## ZrIr4Ga3 intermetallic (space group P4/mmm, tetragonal)
DFT-r2SCAN results
mean Bader charge (Zr): 1.82 e
mean Bader charge (Ir): -1.01 e
mean Bader charge (Ga): 0.74 e

## AgGaSe2 (silver gallium selenide) (space group Pmn21, orthorhombic)
r2SCAN+rVV10 results
mean Bader charge (Ag): 0.32 e
mean Bader charge (Ga): 1.05 e
mean Bader charge (Se): -0.68 e

## V6RhAl intermetallic (space group Pm-3, cubic)
DFT-r2SCAN results
mean Bader charge (V): 0.38 e
mean Bader charge (Rh): -2.03 e
mean Bader charge (Al): -0.28 e

## LaCuZn2Ga intermetallic (space group Imm2, orthorhombic)
DFT-r2SCAN results
mean Bader charge (La): 1.53 e
mean Bader charge (Cu): -0.61 e
mean Bader charge (Zn): -0.31 e
mean Bader charge (Ga): -0.30 e

## NiRhZn6 (space group Fmmm)
DFT-r2SCAN results
mean Bader charge (Ni): -0.20 e
mean Bader charge (Rh): -0.71 e
mean Bader charge (Zn): 0.15 e

## Rh5Zn4Si (rhodium zinc silicide) (space group P4/mmm, tetragonal)
DFT-r2SCAN results
mean Bader charge (Rh): -0.57 e
mean Bader charge (Zn): 0.47 e
mean Bader charge (Si): 0.99 e

## Co2FeSi (space group P4/mmm)
DFT-r2SCAN results
mean Bader charge (Co): -0.35 e
mean Bader charge (Fe): 0.39 e
mean Bader charge (Si): 0.30 e

## Sr4Mg3Ga2 intermetallic (space group C2/m, monoclinic)
DFT-r2SCAN results
mean Bader charge (Sr): 1.14 e
mean Bader charge (Mg): 0.21 e
mean Bader charge (Ga): -2.60 e

## K2AgSn3S8 (potassium silver tin sulfide) (space group R3m, rhombohedral)
r2SCAN+rVV10 results
mean Bader charge (K): 0.84 e
mean Bader charge (Ag): 0.58 e
mean Bader charge (Sn): 1.71 e
mean Bader charge (S): -0.92 e

## MoPd6Sn intermetallic (space group P4/mmm, tetragonal)
DFT-r2SCAN results
mean Bader charge (Mo): 1.03 e
mean Bader charge (Pd): -0.30 e
mean Bader charge (Sn): 0.79 e

## TaRu2Zn intermetallic (space group P4/mmm, tetragonal)
DFT-r2SCAN results
mean Bader charge (Ta): 1.40 e
mean Bader charge (Ru): -0.83 e
mean Bader charge (Zn): 0.25 e

## TaVWMo (space group F-43m)
DFT-r2SCAN results
mean Bader charge (Ta): 0.42 e
mean Bader charge (V): 0.63 e
mean Bader charge (W): -0.65 e
mean Bader charge (Mo): -0.41 e

## ThSb2 (thorium antimonide) (space group P4/nmm, tetragonal)
r2SCAN+rVV10 results
mean Bader charge (Th): 1.75 e
mean Bader charge (Sb): -0.88 e

## C-type VP3O9
r2SCAN+U results
mean Bader charge (V): 2.11 e
mean Bader charge (P): 3.91 e
mean Bader charge (O): -1.54 e

## Sr3SbP (space group Pnma, orthorhombic)
r2SCAN+rVV10 results
mean Bader charge (Sr): 1.40 e
mean Bader charge (Sb): -2.09 e
mean Bader charge (P): -2.11 e

## C4H2Cl2N4O3 (space group P21/c, monoclinic)
r2SCAN+rVV10 results
mean Bader charge (C): 0.77 e
mean Bader charge (H): 0.63 e
mean Bader charge (O): -0.60 e
mean Bader charge (N): -0.55 e
mean Bader charge (Cl): -0.15 e

## CaAsP (space group C2, monoclinic)
DFT-r2SCAN results
mean Bader charge (Ca): 1.42 e
mean Bader charge (As): -0.65 e
mean Bader charge (P): -0.77 e

## YRh3SiB (space group P-6m2, hexagonal)
DFT-r2SCAN results
mean Bader charge (Y): 1.81 e
mean Bader charge (Rh): -0.83 e
mean Bader charge (Si): 0.79 e
mean Bader charge (B): -0.13 e

## Nd2CuO4 (space group Cmce)
r2SCAN+U results
mean Bader charge (Nd): 2.16 e
mean Bader charge (Cu): 1.15 e
mean Bader charge (O): -1.37 e

## SmCuSn (space group P63mc)
DFT-r2SCAN results
mean Bader charge (Sm): 1.47 e
mean Bader charge (Cu): -0.57 e
mean Bader charge (Sn): -0.91 e

## Sr2Zn intermetallic (space group Pnma, orthorhombic)
DFT-r2SCAN results
mean Bader charge (Sr): 1.11 e
mean Bader charge (Zn): -2.22 e

## Bi2TeSI2 (space group Pm, monoclinic)
r2SCAN+rVV10 results
mean Bader charge (Bi): 1.09 e
mean Bader charge (Te): -0.42 e
mean Bader charge (S): -0.85 e
mean Bader charge (I): -0.46 e

## C13H23ClO (space group P21)
r2SCAN+rVV10 results
mean Bader charge (C): 0.06 e
mean Bader charge (H): 0.03 e
mean Bader charge (O): -1.14 e
mean Bader charge (Cl): -0.36 e

## Ti2Ru3Al (space group P4/mmm)
DFT-r2SCAN results
mean Bader charge (Ti): 1.45 e
mean Bader charge (Ru): -1.60 e
mean Bader charge (Al): 1.90 e

## Sr3MgGe2 (space group Ibam)
DFT-r2SCAN results
mean Bader charge (Sr): 1.28 e
mean Bader charge (Mg): 1.43 e
mean Bader charge (Ge): -2.63 e

## CrSeI (space group Cmcm, orthorhombic)
r2SCAN+rVV10 results
mean Bader charge (Cr): 1.25 e
mean Bader charge (Se): -0.81 e
mean Bader charge (I): -0.44 e

## Nb2PdTe6 (niobium palladium telluride) (space group C2/m, monoclinic)
r2SCAN+rVV10 results
mean Bader charge (Pd): -0.19 e
mean Bader charge (Nb): 1.26 e
mean Bader charge (Te): -0.39 e

## La2Pd3Zn2 intermetallic (space group Cmcm, orthorhombic)
DFT-r2SCAN results
mean Bader charge (La): 1.52 e
mean Bader charge (Pd): -1.03 e
mean Bader charge (Zn): 0.02 e

## BaPdCu5P2 (barium palladium copper phosphide) (space group P4/mmm, tetragonal)
DFT-r2SCAN results
mean Bader charge (Ba): 1.35 e
mean Bader charge (Pd): -0.46 e
mean Bader charge (Cu): 0.19 e
mean Bader charge (P): -0.91 e

## Au6In2Sb (space group P-3m1)
DFT-r2SCAN results
mean Bader charge (Au): -0.40 e
mean Bader charge (In): 0.88 e
mean Bader charge (Sb): 0.68 e

## Sr2ZnReO6 (strontium zinc rhenium oxide) (space group I4/m, tetragonal)
DFT-r2SCAN results
mean Bader charge (Sr): 1.64 e
mean Bader charge (Zn): 1.42 e
mean Bader charge (Re): 2.81 e
mean Bader charge (O): -1.25 e

## Rb3VO3Se (space group P21/m, monoclinic)
DFT-r2SCAN results
mean Bader charge (Rb): 0.84 e
mean Bader charge (V): 2.06 e
mean Bader charge (O): -1.13 e
mean Bader charge (Se): -1.20 e